DFT results

With r2SCAN+SOC, we obtain for Ba3SrZn8Al2Sn6 (Fmm2) (remark: doubtful: it includes the strain energy of another functional's geometry) an enthalpy of mixing ΔH_mix from the P-4m2 end members Ba2Zn4AlSn3 and Sr2Zn4AlSn3 of 2.478 meV atom⁻¹.
With DFT (PBEsol), we obtain for BaSrZn4AlSn3 (I212121) an enthalpy of mixing ΔH_mix from the P-4m2 end members Ba2Zn4AlSn3 and Sr2Zn4AlSn3 of 2.691 meV atom⁻¹.